{"formula": "bare (1̄11) surface of monoclinic ZrO₂", "case": "F atom (bonded to W; F-W 1.85 Å) of intact adsorbed WF6, surface coverage 0.75 nm⁻²", "xc": "PBEsol ΔSCF on r²SCAN+rVV10 geometries", "remark": "its lab check passed, but had no case like this; at best metastable, as a reacted form is lower; less sure, as electrons probably drifted into a level that the hole pulls down", "E_B(F 1s) (adsorbate-free surface E_vac = 0, calibrated to one experimental line) [eV]": 690.56}
{"formula": "organosilicate glass (SiCOH) with CH2 as a quarter of its bridges (modelled as Si32C16O48H32)", "case": "reaction Si-C + HBr → Si-Br + H-C of one molecule with one Si-C bond, at one 1.87 Å bond picked for a low transition state, with the attacked Si bonded to 2 O and 2 C, and the leaving C to 2 H and 2 Si at angles of 109°, 110° and 111° to the bond", "xc": "r²SCAN+rVV10", "remark": "this method missed its lab check on reaction energies; the glass is a bond-switching model", "ΔG of reaction at 25 °C, 1 bar per gas [eV]": 0.69, "ΔG of reaction at 400 °C, 1 bar per gas [eV]": 1.26, "ΔG of reaction at 900 °C, 1 bar per gas [eV]": 2.00}
{"formula": "gas-phase protolysis Ru(Me-amd)2(CO)2 + N2H4 → Ru(Me-amd)(NH2NH)(CO)2 + HMe-amd", "case": "HMe-amd: N,N'-dimethylacetamidine, Me-amd: N,N'-dimethylacetamidinate", "xc": "ωB97X-D3(BJ)", "entropy of the singlet transition state relative to the separated reactants at 298 K and 1 bar [J/(mol K)]": -194.8, "ΔZPVE from the separated reactants to the singlet TS [kJ/mol]": -0.2}
{"formula": "ordered Hf₀.₅Zr₀.₅O₂", "sg": "Pc, no. 7", "case": "lanthanum–titanium complex (La_Zr–Ti_Hf), polar orthorhombic phase, Hf and Zr in alternate (001) planes, charge 0, spin 1/2, about C1 symmetry, nucleus: O with 1 Ti at 1.92 Å, 1 O at 2.13 Å, 1 Zr at 2.13 Å and 1 La at 2.39 Å, 2.13 Å from the atom with the most spin", "xc": "r²SCAN on HSE06 geometries", "remark": "a lower, rearranged state exists", "e²qQ/h for ¹⁷O [MHz]": -5.86, "atomic spin population (Voronoi partitioning) [electrons]": 0.388}
{"formula": "As₂Se₃ glass", "case": "one NH3 molecule, most favorable site in one cell, center to nearest glass atom 2.97 Å before insertion, shortest contact after insertion 2.64 Å for N–As, no thermal motion", "xc": "r²SCAN+rVV10", "remark": "a learned potential made the glass", "total Bader charge of the molecule [e]": 0.06, "maximum bond length in the molecule [Å]": 1.022, "greatest distance moved by any atom of the glass [Å]": 0.30, "deformation energy of the glass [eV]": 0.12}
{"formula": "alpha-Al2O3", "sg": "R-3c", "case": "Li on Al's site, net spin 1 μB at charge +1 and 0 μB at charge 0", "xc": "r²SCAN", "remark": "the spin is unsure; such values missed their lab check", "effective phonon energy at charge +1, +1/0 configuration coordinate [meV]": 46, "E(q = 0, R_eq of q = +1) − E(q = 0, R_eq of q = 0) [eV]": 1.26, "S_HR in charge state 0, from the geometry of charge state +1": 17, "effective phonon energy at charge 0, +1/0 configuration coordinate [meV]": 63, "luminescence band width at 0 K for capture of an electron by the defect with charge +1 [eV]": 0.80}
{"formula": "defect complex V_O + 2 H near the heterointerface of an amorphous HfO₂ film on amorphous InGaZnO₄", "case": "a-InGaZnO₄ side of interface 2, d = 2.0 Å", "xc": "HSE06", "remark": "one site in one model; the passivant doesn't stay bonded at the defect; this method missed its lab check", "a_iso (115In, atom with the most spin, q = +3) [MHz]": 6132.2}
{"formula": "a-InGaZnO (In:Ga:Zn = 1:1:4)", "case": "O atom (bonded to 4 Zn; 3.11 Å from the defect) at interstitial H (charge -1; as H on metal; nearest metals Zn at 1.6 Å, Zn at 1.8 Å, Zn at 2.7 Å, Zn at 3.0 Å and Ga at 3.1 Å)", "xc": "r²SCAN", "remark": "such values missed their lab check; a learned potential made the glass; usually not the lowest form at this charge", "¹⁷O quadrupole coupling constant (C_Q) [MHz]": -2.77, "EFG tensor asymmetry": 0.49}
{"formula": "substitutional Ga on the W site in amorphous W₃₆Si₁₄N₅₀", "case": "site average", "xc": "r²SCAN", "remark": "not checked against measurements; a learned potential made the glass; only 1 site gave a value; sites were chosen for an easy hop of the host's atom", "dopant–vacancy pair binding energy, adjacent W vacancy, positive if attractive [eV]": 0.95}
{"formula": "the reaction cyclo[C(CH(CH2)(CH3))CHCHC(CH3)CHCH]* + O* → cyclo[C(C(CH2)(CH3))CHCHC(CH3)CHCH]* + OH* on Ru(10-15)", "xc": "harmonic transition-state theory on optB88-vdW//rev-vdW-DF2", "remark": "the same calculation in rev-vdW-DF2 missed its lab check on barriers; a lower path, on which other bonds change too, may exist", "200 °C forward rate constant per site at unit coverages, log10(k/s⁻¹)": -4.4, "300 °C forward rate constant per site at unit coverages, log10(k/s⁻¹)": -1.4, "400 °C forward rate constant per site at unit coverages, log10(k/s⁻¹)": 0.7, "log10 of the backward rate constant in site⁻¹ s⁻¹ at 300 °C and unit coverages": -3.9}
{"formula": "HfO2", "sg": "Pca21", "case": "Y on Hf's site next to a vacancy of O, charge 0, spin 1/2, on the O site with 3 Hf at a mean 2.10 Å, about C1 symmetry, nucleus: Hf with 6 O at 2.02 to 2.22 Å, 3.57 Å from the atom with the most spin", "xc": "PBEsol on HSE06 geometries", "remark": "hardly checked against measurements for such a metal; the electron may be partly the host's own; the orbital term is left out, and may be large; the isotropic part lacks core polarization", "Hf-177 isotropic HFCC [MHz]": 72.3, "axial part (A∥ − A_iso)/2 of the ¹⁷⁷Hf hyperfine tensor [MHz]": 9.24}
{"formula": "(0001)-oriented hexagonal La₂O₃ with a hydroxylated surface (OH coverage: 10.0 nm⁻²)", "case": "band of the antisymmetric La-O stretch of O bonded to Hf and three La (one mode per cell) at the reacting site after the step O-H* + O-HfCl3* → (O)2HfCl2* + HCl (earlier: HfCl4 binds at O-H and loses Cl as HCl), cell area 1.2 nm²", "xc": "PBEsol", "remark": "not checked against measurements; one of several forms of this termination; the product may have lower forms; rough, from few k-points", "IR band intensity per simulation cell (sum over both field directions parallel to the surface) [km/mol]": 8.4}
{"formula": "zinc-blende gallium monoarsenide", "case": "nitrogen–hydrogen complex (N_As–Hᵢ), net magnetization 1 μB (q = 0), 0 μB (q = -1), metastable geometry for q = -1", "xc": "r²SCAN + one-dimensional multiphonon theory with HSE06 coupling", "remark": "one charge would lose its carrier to a band; such values missed their lab check badly, and real capture can be far faster", "σ_n (direct multiphonon, 300 K, q = 0) [cm²]": 1.8e-17}
{"formula": "reaction Al(N(CH3)2)(dmap)* → Al(N(CH3)2)* + dmap* on Al/Cu-terminated η2-CuAl(001) (axes b < c < a)", "case": "dmap: 1-dimethylamino-2-propoxide", "xc": "harmonic transition-state theory on optB88-vdW//rev-vdW-DF2", "remark": "the same calculation in rev-vdW-DF2 missed its lab check on barriers", "log10 of the forward rate coefficient in s⁻¹ at 200 °C": -4.7, "log10 of the forward rate coefficient in s⁻¹ at 300 °C": -1.3, "log10 of the forward rate coefficient in s⁻¹ at 400 °C": 1.0, "log10 of the backward rate constant in site⁻¹ s⁻¹ at 300 °C and unit coverages": 1.5}
{"formula": "tetragonal (P42/nmc) Hf0.5Zr0.5O2 with Pr on 12.5% of the cation sites and compensating vacancies on 3.12% of the O sites", "case": "stress-free, one quasi-random Hf14Zr14Pr4O62 cell", "xc": "r²SCAN+rVV10", "remark": "the tetragonal cell is distorted, and is tetragonal only on average", "effective number of nearest neighbors of O": 3.4, "average bond distance of O to its bonded neighbors [Å]": 2.169}
{"formula": "amorphous InGaZnO4", "case": "reaction In-O + H2S → In-SH + H-O of one molecule with one In-O bond, at one 2.12 Å bond picked as typical, with the attacked In bonded to 5 O, and the leaving O to 4 In at angles of 90°, 99° and 117° to the bond", "xc": "r²SCAN on r²SCAN+rVV10 geometries", "remark": "barely checked against measurements; a learned potential made the glass; other bonds change too; probably about 0.2 eV too low, to judge by coupled cluster on molecules; the search is unsure in glasses with a metal; the attacked bond doesn't fully break", "ΔE‡ (relative to the separated gas molecule and glass) [eV]": 4.31}
{"formula": "reaction of HfHI₃ with H₂ to form HfH₂I₂ and HI in the gas phase", "xc": "r²SCAN-D4//ωB97X-D3(BJ)", "remark": "the same calculation in ωB97M-V missed its lab check on transition metals' reaction enthalpies", "ΔH_rxn at 298 K [kJ/mol]": 193.3}
{"formula": "hydroxylated (101) surface of α-cristobalite SiO₂, 4.9 OH nm⁻², all single silanols", "case": "reaction O-Co(iPr-amd)* + H2O + H2O → O-Co(OH)* + HiPr-amd + H2O (co-reactant's ligand exchange; following O-H* + Co(iPr-amd)2 → O-Co(iPr-amd)* + HiPr-amd; the grafted Co is bonded to one O and one OH of the surface; iPr-amd = N,N'-diisopropylacetamidinato), 1.63 nm² surface cell", "xc": "HSE06-D3(BJ)//r²SCAN+rVV10", "remark": "r2SCAN+rVV10 missed its lab check on barriers; the reference surface isn't in its lowest form; the reference surface relaxed to a lower form", "activation energy from the adsorbed state [eV]": 0.32, "E_TS − E(separated reactants) [eV]": -0.95, "ΔE‡_rev (adsorbed products) [eV]": 0.35, "effective energy barrier including the desorption step (largest climb from any state to any later state) [eV]": 2.35}
{"formula": "a-InGaZnO (In:Ga:Zn = 10:1:1)", "case": "O atom (bonded to 2 In and 1 Ga; 2.75 Å from the defect) at an O vacancy (charge 0; the missing O was bonded to 2 In, 1 Ga and 1 Zn; nearest metals In at 1.4 Å, Ga at 1.7 Å, In at 2.5 Å, Zn at 2.6 Å and In at 3.5 Å)", "xc": "r²SCAN", "remark": "not checked against measurements; a learned potential made the glass; with the core hole its sign may differ", "initial-state O 1s core-level shift (CLS) from the mean O binding energy in the defect-free film [eV]": -0.35, "initial-state ΔBE(O 1s) vs. the same atom without the defect [eV]": 0.01}
{"formula": "aqueous conversion of [Co(NO3)3(H2O)3]⁻ (octahedral, quartet, ligand bound by 3 O) to [Co(NO3)3(H2O)2]⁻ (capped trigonal prismatic, quartet, ligand bound by 5 O)", "case": "balanced by liquid water; ligand, in any protonation state: nitrate", "xc": "ωB97M-V/SMD//B3LYP-D4 with no outer waters", "remark": "not checked against measurements", "standard-state Gibbs free energy change (25 °C) [kJ/mol]": -1.8}
{"formula": "polar orthorhombic (Pca21) Hf₀.₅Zr₀.₅O₂ with Sr on 3.12% of the cation sites and compensating vacancies on 1.56% of the O sites", "case": "(001) epitaxial film, biaxial strain of -2%, alloy modelled by one Zr₁₆Hf₁₅SrO₆₃ SQS, spatially uniform switching by oxygen transit through the metal planes, via Pbcm", "xc": "HSE06 on r²SCAN+rVV10 geometries", "remark": "not checked against measurements", "energy barrier for polarization reversal [meV per formula unit]": 151.0}
{"formula": "α-Ga2O3 (R-3c) with Ti on 6.25% of the Ga sites (2.6×10²¹ cm⁻³)", "case": "periodic array of neutral dopants, at the undoped r2SCAN lattice, site symmetry 1, no spin-orbit coupling", "xc": "HSE06 on r²SCAN geometries", "remark": "not checked against measurements; another form is close in energy, and other methods may prefer it; other states lie between the host-like edges", "calculated bandgap shift upon doping, measured between the host-like band edges [eV]": 0.258, "calculated E_g between filled and empty bands (doped supercell, sampled k-points) [eV]": 1.578}
{"formula": "diamond cubic elemental silicon", "case": "bismuth–selenium complex (Bi_Si–Se_Si), total spin moment of 0 μB in the +1 charge state and 1 μB in the 0 charge state", "xc": "DD-r²SCAN", "remark": "it has rearranged away from the named sites; from an extrapolated curve; such barriers missed their lab check, and real ones can be far lower", "classical barrier to electron trapping by the defect in charge state +1, from configuration-coordinate curves [eV]": 0.16}
{"formula": "CaF2", "sg": "Fm-3m", "case": "Na on Ca's site next to interstitial F, charge 0, Cs symmetry, local vibrational mode: the highest of 3, an asymmetric F-F-F stretch", "xc": "r²SCAN", "remark": "the structure may be metastable in r2SCAN; the structure changed as it relaxed", "mode frequency (harmonic) [cm⁻¹]": 611, "harmonic frequency calculated in the 72-atom host supercell with one k-point [cm⁻¹]": 611}
{"formula": "Al₂Ti", "sg": "Cmmm, no. 65", "case": "disorder due to antisite defects, degree of long-range order 0.74 on a scale from 0 (random) to 1 (ordered), ferromagnetic initial guess", "xc": "LDA on PBEsol geometries", "remark": "relaxed without spin", "mean absolute value of the on-site magnetic moments m_i [Bohr magnetons]": 0.00, "largest absolute magnetic moment on any atom [Bohr magnetons]": 0.00}
{"formula": "the aqueous equilibrium [Ni(NH2OH)(H2O)5]²⁺ ⇌ [Ni(NH2OH)(OH)(H2O)4]⁺ + H⁺", "case": "ligand, in any protonation state: hydroxylamine", "xc": "PBE0-D3(BJ)/SMD//B3LYP-D4 with no outer waters and a literature proton hydration energy", "remark": "the same calculation in ωB97M-V/SMD missed its lab check; the method's mean absolute error on like measurements is 4.1 log units", "pK_a at 25 °C": 7.2}
{"formula": "OsAl", "sg": "Pm-3m", "case": "Y migration by the vacancy mechanism, on Al's site, paired with a vacancy of Al", "xc": "RPBE on r²SCAN geometries", "remark": "the same calculation in r2SCAN missed its lab check; an upper bound", "Q at fixed vacancy concentration [eV]": 3.34}
{"formula": "polar orthorhombic (Pca21) Hf0.5Zr0.5O2 with Sc on 12.5% of the cation sites and compensating vacancies on 3.12% of the O sites", "case": "(001) film at -2% biaxial strain, one quasi-random Hf14Zr14Sc4O62 cell, uniform polarization reversal through the tetragonal structure", "xc": "r²SCAN+rVV10", "remark": "not checked against measurements; the polar phase is strongly distorted", "energy barrier for polarization reversal [meV per formula unit]": 23.8, "energy of the polarization-reversed state with respect to the starting state, for a fixed dopant arrangement [meV per formula unit]": 11.2, "half of the polarisation reversal 2P_s along the c-axis [μC/cm2]": 44.0}
{"formula": "the reaction Hf(HN(CH3)2)(N(CH3)2)2Cp(NH)* → Hf(N(CH3)2)2Cp(NH)* + HN(CH3)2* on Hf/N-terminated HfN(100)", "xc": "harmonic transition-state theory on optB88-vdW//rev-vdW-DF2", "remark": "the same calculation in rev-vdW-DF2 missed its lab check on barriers; the barrier may be far too high, as the path may not begin at the reactant's lowest pose; no saddle, as the path falls straight to the products", "log10 of the forward rate coefficient in s⁻¹ at 200 °C": 3.1, "log10 of the forward rate coefficient in s⁻¹ at 300 °C": 4.6, "log10 of the forward rate coefficient in s⁻¹ at 400 °C": 5.7, "log10 of the backward rate constant in site⁻¹ s⁻¹ at 300 °C and unit coverages": -1.3}
{"formula": "β-Si3N4", "sg": "P63/m", "case": "Ge on Si's site next to Si on N's site, charge +2, spin 1/2, on the N site with 3 Si at a mean 1.74 Å, about Cs symmetry, nucleus: Si with 4 N at 1.73 to 1.74 Å, 4.81 Å from the atom with the most spin, mean of 2 alike", "xc": "DD-PBE0 on HSE06 geometries", "atomic spin population (Voronoi partitioning) [electrons]": 0.008}
{"formula": "gas-phase dissociation Cr(CO)4(NMe3) → Cr(CO)4 + NMe3", "xc": "ωB97M-V//ωB97X-D3(BJ)", "remark": "not checked against measurements", "D_0 [eV]": 1.42}
{"formula": "amorphous In-Ga oxide (In:Ga = 1:2)", "case": "O atom (bonded to 1 In and 2 Ga at 1.85 to 2.23 Å), defect-free, quenched sample 7", "xc": "r²SCAN with semicore states", "remark": "such values missed their lab check; a learned potential made the glass", "¹⁷O quadrupole coupling constant (C_Q) [MHz]": -5.13}